First-principles data

1. AcAg3Sc2O6 (P63/mcm): r2SCAN meta-GGA density 6.37 g/cm³, energy above competing phases 87 meV/atom, cohesive energy 5.47 eV/atom
2. Y2SbS3 (P-3m1): r²SCAN+rVV10 density 4.04 g/cm³, energy above competing phases 109 meV/atom, cohesive energy 5.37 eV/atom
3. CaSrGe₂O₆ (Pmn2₁): r2SCAN meta-GGA density 5.70 g/cm³, energy above competing phases 84 meV/atom, cohesive energy 5.28 eV/atom
4. Mg₃Y₂P₄ (P2/m): r²SCAN+rVV10 density 3.31 g/cm³, energy above competing phases 30 meV/atom, cohesive energy 4.41 eV/atom, states at Fermi level 0.03 per eV per atom
5. Ni₉VTi₂ (P6̄m2): r2SCAN meta-GGA density 8.31 g/cm³, energy above competing phases 19 meV/atom, cohesive energy 5.03 eV/atom, states at Fermi level 0.45 per eV per atom
6. InCu₅O₄ (P2/c): r2SCAN meta-GGA density 6.74 g/cm³, energy above competing phases 101 meV/atom, cohesive energy 4.07 eV/atom
7. Ba2SmMgN3 (P212121): r2SCAN meta-GGA density 5.92 g/cm³, energy above competing phases 94 meV/atom
8. Ta₂Hf₃Mg₂N₈H₂ (Fmmm): r2SCAN meta-GGA density 10.20 g/cm³, energy above competing phases 162 meV/atom, cohesive energy 6.06 eV/atom, states at Fermi level 0.18 per eV per atom
9. SnNb2Se4 (P-3m1): r²SCAN+rVV10 density 6.65 g/cm³, energy above competing phases 75 meV/atom, cohesive energy 4.79 eV/atom, states at Fermi level 0.64 per eV per atom
10. AlFeAc₂O₆ (P4/nbm): r²SCAN+U density 8.68 g/cm³, energy above competing phases 7 meV/atom
11. Ni₃MoTi₄ (Pmm2): r2SCAN meta-GGA density 6.73 g/cm³, energy above competing phases 173 meV/atom, cohesive energy 4.96 eV/atom, states at Fermi level 0.84 per eV per atom
12. BeMnCaP₂ (P2₁/c): r2SCAN meta-GGA density 3.11 g/cm³, energy above competing phases 24 meV/atom, cohesive energy 4.08 eV/atom
13. CrMoO5 (P-1): r²SCAN+U density 3.86 g/cm³, energy above competing phases 83 meV/atom
14. La2TbTiO6 (P21/c): r²SCAN+U density 6.88 g/cm³, energy above competing phases 34 meV/atom
15. CoMgTe₃ (C2/m): r²SCAN+rVV10 density 6.22 g/cm³, energy above competing phases 157 meV/atom, cohesive energy 3.23 eV/atom, states at Fermi level 0.06 per eV per atom
16. ZrHfNi₂S₆ (P312): r2SCAN meta-GGA density 5.09 g/cm³, energy above competing phases 85 meV/atom, cohesive energy 5.10 eV/atom
17. Co9Si (Imma): r2SCAN meta-GGA density 8.46 g/cm³, energy above competing phases 68 meV/atom, cohesive energy 4.75 eV/atom, states at Fermi level 0.83 per eV per atom
18. AuMnGe (F4̄3m): r2SCAN meta-GGA density 9.47 g/cm³, energy above competing phases 81 meV/atom, cohesive energy 3.66 eV/atom, states at Fermi level 0.27 per eV per atom
19. Au₄YP₂F (Cmce): r²SCAN+rVV10 density 10.27 g/cm³, energy above competing phases 73 meV/atom, cohesive energy 4.49 eV/atom
20. ScIn3O3 (P-3m1): r2SCAN meta-GGA density 6.24 g/cm³, energy above competing phases 63 meV/atom, cohesive energy 4.80 eV/atom, states at Fermi level 0.16 per eV per atom
21. SnCa₂PF₃ (Pmmn): r2SCAN meta-GGA density 3.89 g/cm³, energy above competing phases 69 meV/atom, cohesive energy 4.79 eV/atom, states at Fermi level 0.12 per eV per atom
22. SnCs₄Ge₈ (Cm): r2SCAN meta-GGA density 4.12 g/cm³, cohesive energy 3.06 eV/atom
23. Ti₃ScSb₄ (R3̄m): r²SCAN+rVV10 density 6.20 g/cm³, energy above competing phases 83 meV/atom, cohesive energy 4.40 eV/atom, states at Fermi level 0.58 per eV per atom
24. VFeLi₂O₄ (I4̄m2): r²SCAN+U density 4.34 g/cm³, energy above competing phases 33 meV/atom